{"compound": "bare cubic TaN(100), distorted", "system": "Cl atom (bonded to W, and to Ta of the surface; Cl-W 2.43 Å, Cl-surface Ta 2.41 Å; one of 2 alike) of intact adsorbed WCl5, coverage 0.65 per nm²", "method": "RPBE ΔSCF on r2SCAN+rVV10 geometries", "remark": "its lab check passed, but had no case like this; the thin slab distorts; the surface is metastable, as it has a lower form; the slab is probably too thin, so it may be 0.4 eV off", "Cl 2p3/2 core-level binding energy relative to EF (calibrated against one experimental peak) [eV]": 199.51}
{"compound": "LaAlO3 glass", "system": "one Ar atom, at rest in the lowest-energy site of one cell, centered 2.37 Å from the nearest atom of the pristine glass, shortest contact Ar–O 2.74 Å", "method": "r2SCAN+rVV10", "remark": "a learned potential made the glass", "maximum guest harmonic frequency in the frozen-host approximation [cm-1]": 200, "ω_harm of the guest (2nd highest mode, fixed host) [cm-1]": 130, "3rd highest harmonic frequency from the guest-only partial Hessian [cm-1]": 120}
{"compound": "hydrogen interstitial (H_i) in a-InGaZnO4 quenched at a rate of 270 K/ps", "system": "168-atom model no. 3", "method": "r2SCAN + transition-state theory", "remark": "a learned potential made the glass; the activation energy is too high, to judge by measurements", "log10 D (cm²/s) at 100 °C, q = +1": -21.6, "log10 D (cm²/s) at 200 °C, q = +1": -17.3}
{"compound": "wurtzite aluminum nitride", "system": "Co_Al defect, net charge: +1, number of unpaired electrons: 5", "method": "r2SCAN", "on-site force constant of Co along the softest direction [eV/Å²]": 18.2, "on-site force constant of Co along the intermediate principal axis [eV/Å²]": 20.9, "on-site IFC of Co (stiffest axis) [eV/Å²]": 20.9}
{"compound": "reaction CHCHCHCCHCH* + O* → CHCHCCHCCH* + OH* on the Rh(100) surface", "method": "RPBE//rev-vdW-DF2", "ΔE‡ from the separately adsorbed reactants [eV]": 1.65}
{"compound": "initially bare Si0.5Ge0.5(100), with buckled dimers (p(2×2)), after adsorbing 6.5 Cl per nm²", "system": "removal of one surface atom as SiCl4(g), 1.23 nm² cell", "method": "rev-vdW-DF2//r2SCAN+rVV10", "remark": "not checked against measurements; an upper bound; one random arrangement of the alloy", "ΔE_removal at the most favorable site found, with any ligands drawn from the surface [eV]": 2.67}
{"compound": "amorphous indium-zinc oxide (1:5 In:Zn)", "system": "O atom (bonded to 1 In and 3 Zn; 2.97 Å from the defect) at an O vacancy with one H 4.0 Å away (charge -1; as H on metal; the missing O was bonded to 4 Zn; the metals nearest to the vacant site are In at 1.9 Å, Zn at 2.0 Å, Zn at 2.0 Å, Zn at 2.0 Å and In at 3.2 Å)", "method": "HSE06 on r2SCAN geometries", "remark": "such values missed their lab check; a learned potential made the glass; it may ionize in a larger cell; metals trap two of the electrons, and in HSE06 such forms are almost never as stable as charge +1", "¹⁷O quadrupole coupling constant (C_Q) [MHz]": -3.30}
{"compound": "molecular N2 trapped interstitially in an amorphous In/Ga/Zn oxide, In:Ga:Zn = 10:1:1", "method": "r2SCAN", "remark": "a learned potential made the glass; not checked against measurements; a lower hop is often missed; one hop doesn't show how mobile it is", "standard deviation across sites adjoining voids of the lowest barrier height ΔE‡ for one-step relocation of N2 (net charge 0) [eV]": 0.64}